DFT results

## double perovskite Ba2NiWO6
HSE06 hybrid DFT results
max. abs. magnetic moment per Ni atom (within atomic spheres): 1.75 μB
experimental value: ordered moment 2.3 μB (perovskite, for Ni, neutron diffraction)

## Cs4GeCl6 in No. 167
HSE06 hybrid DFT results
computed energy gap: 4.74 eV